Compound & Case & Functional & Distance between the lutetium and carbon atoms [angstrom] \\
\hline
gaseous LuMe & name: methyllutetium & ωB97X-D3(BJ) & 2.236 \\